Calculated properties

## MgAl6SiC4O4 (Pm)
DFT (r2SCAN) results
average volume per atom: 11.1 Å³ per atom

## Ba2 Cl6 Zn1 (P2₁/c)
r2SCAN+rVV10 results
magnetic moment per atom: 0.00 μ_B/atom

## Co2 Ge2 Th1(1 0 3) surface (I4/mmm)
DFT (r2SCAN) results
remark: on (103), nearest to Co
r²SCAN co-adsorption energy of adjacent CH₄ fragments: 0.62 eV

## tetragonal Mo₂N(1 0 1) surface
r2SCAN+rVV10 results
γ_surf: 2.69 J m-2

## GaP:Be (N_Be = 1×10¹⁵ cm⁻³, ε = +0.5%)
effective-mass theory with HSE06 parameters and dopant level results
impurity binding energy: 45.6 meV

## Al2 Ba1 Ir2(1 0 0) surface (P4/nmm)
DFT-PBE results
work function Φ: 3.49 eV

## NiRhBi6 (Pmc21)
DFT (r2SCAN) results
density: 10.57 g/cm^3
energy above the convex hull of competing phases: 38 meV per atom
atomisation energy per atom: 3.02 eV atom⁻¹
density of states at the Fermi level: 0.38 per eV per atom

## WS2, doped with 10^18.4 cm⁻³ Ta, grown at 650 °C with anion share 0.3
VASP (PBEsol) results
log10 of the hole concentration in cm⁻³: 17.86
solute supersaturation Δμ: -0.998 eV

## BaNi2P2 (I4/mmm)
DFT-PBE results
ΔH_f: -0.81 eV atom⁻¹

## Ba1 Ca1 O2 (P6₃mc)
DFT (r2SCAN) results
energy above the convex hull of competing phases: 183 meV per atom

## Cu2 Y1 (P6/mmm)
DFT (r2SCAN) results
density: 6.57 g/cm^3
atomisation energy per atom: 4.21 eV atom⁻¹
density of states at the Fermi level: 0.509 per eV per atom

## Ni12 Sb2 Sn3 (I4mm)
DFT (r2SCAN) results
remark: the magnetic order is undecided
largest local moment: 0.11 μ_B
net magnetization: 0.00 T
spin polarization ratio at the Fermi energy (absolute value): 8 %
ferromagnetic stabilization energy relative to the lowest competing magnetic order: 0.0 meV per magnetic atom

## Ag1 S2 (Pnnm)
DFT (r2SCAN) results
ΔH_f: -0.08 eV atom⁻¹

## As1 Nb1 Tc2 (Fm3̄m)
DFT (r2SCAN) results
magnetic moment per atom: 0.00 μ_B/atom

## Br3 In1 Mg1 (Pnma), point defect Se(Br)
the study of a defect (r2SCAN+rVV10, against HSE06's band edges, with one trapped carrier's self-interaction removed) results
ΔE_f of the defect at midgap under optimal growth conditions for its formation: 0.85 eV
photon energy at the acceptor emission maximum: 0.45 eV
classical capture barrier: 0.06 eV

## Mn3 Si2 Te6 (P3̄1c)
DFT (r2SCAN) results
average volume per atom: 28.1 Å³ per atom

## Na2 P2 Th1 (P3̄m1)
r2SCAN+rVV10 results
magnetic moment per atom: 0.00 μ_B/atom

## Ca1 Cl4 Pb1 (C2/m)
vdW-DF-cx results
density: 3.61 g/cm^3
energy above the convex hull of competing phases: 44 meV per atom

## Br1 I1 Mg1 (P3̄m1)
DFT (r2SCAN) results
ΔH_f: -1.45 eV atom⁻¹

## Cu2 Si1 Sr1(0001) surface (P6₃/mmc), alternate slab termination
r2SCAN+rVV10 results
γ_surf: 1.09 J m-2

## CsCl-type TlCl, point defect S(Cl)
the study of a defect (r2SCAN+rVV10, against HSE06's band edges, with one trapped carrier's self-interaction removed) results
ΔE_f of the defect at midgap under optimal growth conditions for its formation: 0.49 eV

## Cu2 Ni1 Ti3 (P4/mmm)
DFT (r2SCAN) results
density: 6.47 g/cm^3
energy above the convex hull of competing phases: 67 meV per atom
atomisation energy per atom: 4.58 eV atom⁻¹
density of states at the Fermi level: 0.73 per eV per atom

## Sc₂SnC MAX phase(101̄2) surface
DFT (r2SCAN) results
work function Φ: 2.86 eV

## H2N–Si–CH2–Si–H dimers at +2% strain
VASP (PBE, initial state) results
Si(2p) core-electron binding energy shift at the right atom: -0.04 eV